Calculated properties

Within r2SCAN meta-GGA, PdPtNi2Si4 (Pm) (+3% uniaxial strain along [010]) is found to have a distance from silicon to the furthest atom in its first coordination sphere of 2.747 Å and a strain averaged over the two transverse directions of -1.133 %. Within rVV10, Si2CGe (Cm) ((001) plane strained biaxially by -1%) is found to have a distance from silicon to the furthest atom in its first coordination sphere of 2.505 Å and a relative change in the (001) interplanar spacing of 3.030 %.